Computed values

tetragonal ZnMnPd6 (space group P4/mmm) / r2SCAN / density of states within about 0.2 eV of the Fermi level 0.919 states/eV per atom / spin polarisation near the Fermi level -17.48 % / largest spin moment on one atom 4.129 μB